First-principles data

Q: What does r²SCAN+rVV10 give for the (010) surface of Ca3Zn4 (No. 71) (slab thickness = 4.4 Å)?
A: The surface formation energy is 0.91 J/m².

Task: estimate the HSEsol result for the (10-10) surface of rhombohedral nickel subselenide (No. 155) (slab thickness = 5.1 Å) (remark: doubtful: it includes the strain energy of another functional's geometry).
Answer: surface formation energy 0.97 J/m²

Q: What does PBEsol give for the (11-20) surface of TiMoC (No. 160) (slab thickness = 4.5 Å)?
A: The surface formation energy is 3.34 J/m².

Task: estimate the HSE06 result for the (11-20) surface of Ta2CN (No. 187) (slab thickness = 7.4 Å) (remark: doubtful: it includes the strain energy of another functional's geometry).
Answer: surface formation energy 2.98 J/m²

Task: estimate the r2SCAN result for the (110) surface of double perovskite CaHe2ZrF6 (slab thickness = 6.0 Å).
Answer: surface formation energy 0.51 J/m²

Q: What does PET-OMat-S (machine-learned potential) give for the (010) surface of VMoAs4 (Cm) (4.9 Å film)?
A: The surface formation energy is 1.32 J/m².

Q: What does EAM (force field) give for the (11-20) surface of CoAl (cobalt monoaluminide) (No. 156) (slab thickness = 5.3 Å)?
A: The surface formation energy is 2.59 J/m².

Task: estimate the SevenNet-l3i5 (machine-learned potential) result for the (100) surface of MnAlSi (No. 129) (slab thickness = 9.5 Å).
Answer: surface formation energy 1.79 J/m²

Q: What does MACE-MPA-0 (machine-learned potential) give for the (11-20) surface of Ir3Co (No. 187) (slab thickness = 8.1 Å)?
A: The surface formation energy is 2.64 J/m².

Task: estimate the r²SCAN+SOC result for the (11-20) surface of BaCaAg2Zn2 (No. 164) (slab thickness = 7.0 Å).
Answer: surface formation energy 0.75 J/m²

Q: What does MS1 give for the (11-20) surface of RbErO2 (No. 166) (slab thickness = 3.4 Å) (remark: doubtful: it includes the strain energy of another functional's geometry)?
A: The surface formation energy is 0.67 J/m².

Task: estimate the r²SCAN+SOC result for the (100) surface of NaPdTl2F6 (No. 139) (slab thickness = 8.9 Å) (remark: doubtful: it includes the strain energy of another functional's geometry).
Answer: surface formation energy 0.36 J/m²

Task: estimate the PET-OMat-S (machine-learned potential) result for the (10-10) surface of URhIn (No. 189) (slab thickness = 12.3 Å).
Answer: surface formation energy 1.17 J/m²

Task: estimate the r²SCAN+D3(BJ) result for the (11-20) surface of CdHg3ZnTe5 (No. 160) (slab thickness = 9.1 Å) (remark: doubtful: it includes the strain energy of another functional's geometry).
Answer: surface formation energy 0.28 J/m²

Q: What does LDA give for the (110) surface of La4AgAl (No. 123) (slab thickness = 10.9 Å) (remark: doubtful: it includes the strain energy of another functional's geometry)?
A: The surface formation energy is 0.90 J/m².

Task: estimate the HSEsol result for the (100) surface of MgCdZn2O4 (No. 119) (slab thickness = 8.8 Å) (remark: doubtful: it includes the strain energy of another functional's geometry).
Answer: surface formation energy 0.73 J/m²